Simulation summary

compound  symmetry  system  method  remark  CBM effective mass [m₀]
AgAlS2  P3m1  +1% uniaxial strain along [1-100]  AM05  doubtful  0.37